Computed values

[r2SCAN-D4/SMD//B3LYP-D4] aluminum silicate model compound Si(OH)3-OAl(OH)2(H2O) undergoing Si–O rupture through acidic hydrolysis with H3O⁺ in aqueous medium, plus 3 explicit H2O, etchant conc. 1 M, proceeding associatively (remark: this method missed its lab check; the metal has fewer neighbors than in many solids, so may react far more easily than its film; the metal may hold too few waters; forms with a further bridge, which can be much lower, were left out): Gibbs free energy barrier at 25 °C (largest rise from the reactants or any preceding minimum) = 73.8 kJ/mol, log₁₀(k_TST/s⁻¹) per bond (25 °C, [etchant] = 1 M) = -0.1
[r2SCAN-D4/SMD//B3LYP-D4] aqueous oxidation of the Si-As bond of Si(OH)3-AsH2 (a cluster model of arsenic-doped silicon) by H2O2, 3 addl. explicit H2O, 1 M etchant, alt. path (not lowest found), stepwise oxidation (remark: this method missed its lab check): Gibbs free energy barrier at 25 °C (largest rise from the reactants or any preceding minimum) = 60.6 kJ/mol
[ωB97M-V/SMD//B3LYP-D4] aqueous-phase scission of the germanium–silicon bond in GeH(SiH3)(OH)-SiH3 (a molecular model for SiGe) by HF, plus 3 explicit H2O, etchant conc. 1 M, proceeding directly with no adduct on a path other than the lowest found (remark: this method missed its lab check; ωB97M-V's barriers for Ge and SiGe are far above those from measured etch rates): Gibbs free energy barrier at 25 °C (largest rise from the reactants or any preceding minimum) = 161.1 kJ/mol
[r2SCAN-D4/SMD//B3LYP-D4] the aqueous cleavage of the Si-O bond of SiF3-OH by water, 3 further explicit waters, in pure water, associative path (remark: this method missed its lab check): Gibbs free energy barrier at 25 °C (largest rise from the reactants or any preceding minimum) = 16.8 kJ/mol, log10 of the Eyring rate constant per bond (s⁻¹) in pure water at 25 °C = 9.8
[ωB97M-V/C-PCM//B3LYP-D4] Si–N bond cleavage in the silicon oxynitride cluster model Si(NHSiH3)(OSiH3)(OH)-NHSiH3 by HF2⁻ in aqueous solution, 3 additional explicit water molecules, 1 M etchant, associative pathway, not the lowest path found (remark: this method missed its lab check; ωB97M-V's Si-N barriers are far below those from measured etch rates): Gibbs free energy barrier at 25 °C (largest rise from the reactants or any preceding minimum) = 50.6 kJ/mol
[r2SCAN-D4/SMD//B3LYP-D4] aqueous-phase Si-C bond scission by acidic hydrolysis (H3O⁺) in the Si(OH)F2-CH2SiH3 cluster model of SiC or SiCO, plus 3 explicit H2O, etchant conc. 1 M, proceeding associatively (remark: this method missed its lab check; probably too high, as the hydronium must stay beside the bond): Gibbs free energy barrier at 25 °C (largest rise from the reactants or any preceding minimum) = 169.9 kJ/mol, log₁₀(k_TST/s⁻¹) per bond (25 °C, [etchant] = 1 M) = -17.0
[PBE0-D3(BJ)/SMD//B3LYP-D4] aqueous cleavage of the Si-Si bond of SiF-Si at a corner of a ten-atom cage cut from silicon and capped with H, as on a (111) face (a cluster model of silicon) by F⁻, 3 additional explicit water molecules, 1 M etchant, associative pathway, not the lowest path found (remark: this method missed its lab check): Gibbs free energy barrier at 25 °C (largest rise from the reactants or any preceding minimum) = 90.8 kJ/mol
[DLPNO-CCSD(T)/CBS//B3LYP-D4 plus ωB97M-V/SMD solvation] the aqueous oxidation of the Si-H bond of Si(OH)3-H by HO2⁻, 3 further explicit waters, etchant at 1 mol/L, multistep oxidation (remark: this method missed its lab check): Gibbs free energy barrier at 25 °C (largest rise from the reactants or any preceding minimum) = 49.0 kJ/mol, log₁₀(k_TST/s⁻¹) per bond (25 °C, [etchant] = 1 M) = 4.2
[PBE0-D3(BJ)/SMD//B3LYP-D4] aqueous cleavage of the In-O bond of In(OH)2(H2O)-OZn(OH)(H2O)2 (a cluster model of an oxide of In, Ga, Zn or Sn, such as IGZO or ITO) by H3PO4, 3 addl. explicit H2O, 1 M etchant, alt. path (not lowest found), ligand association at the metal first (remark: this method missed its lab check; the vibrations don't confirm a saddle; the metal has fewer neighbors than in many solids, so may react far more easily than its film; the metal may hold too few waters; ωB97M-V's barriers on metals are below measured ones; forms with a further bridge, which can be much lower, were left out): Gibbs free energy barrier at 25 °C (largest rise from the reactants or any preceding minimum) = 24.3 kJ/mol
[PBE0-D3(BJ)/SMD//B3LYP-D4] the aqueous oxidation of the Si-C bond of Si(OH)3-CH3 (a cluster model of a low-k organosilicate) by H2O2, 3 further explicit waters, etchant at 1 mol/L, multistep oxidation (remark: this method missed its lab check): Gibbs free energy barrier at 25 °C (largest rise from the reactants or any preceding minimum) = 159.3 kJ/mol, log₁₀(k_TST/s⁻¹) per bond (25 °C, [etchant] = 1 M) = -15.1
[ωB97M-V/C-PCM//B3LYP-D4] wet-etch step in which aqueous OH⁻ cleaves the Ge-H bond of the Ge cluster model GeH(GeH3)2-H, plus 2 explicit H2O, etchant conc. 1 M, proceeding directly with no adduct on a path other than the lowest found (remark: this method missed its lab check; ωB97M-V's barriers for Ge and SiGe are far above those from measured etch rates): Gibbs free energy barrier at 25 °C (largest rise from the reactants or any preceding minimum) = 114.8 kJ/mol
[ωB97M-V/C-PCM//B3LYP-D4] reaction in which OH⁻ cleaves the B–O bond of the borosilicate glass model fragment BF2-OSi(OH)3 in an aqueous medium, 3 additional explicit water molecules, 1 M etchant, associative pathway, not the lowest path found (remark: this method missed its lab check; rough, as a constrained structure stands in for a saddle): Gibbs free energy barrier at 25 °C (largest rise from the reactants or any preceding minimum) = 102.4 kJ/mol